| Compound | Space group | Method | Result |
|---|---|---|---|
| SrLaAuTe2Se | Cmcm | r²SCAN+rVV10 | mean atomic volume 29.9 Å³ per atom |
| SrPd4Cu2Ga | R-3m | r2SCAN | mean Sr Bader volume 19.0 Å^3; mean Pd Bader volume 19.7 Å^3; mean Cu Bader volume 14.2 Å^3; mean Ga Bader volume 11.2 Å^3 |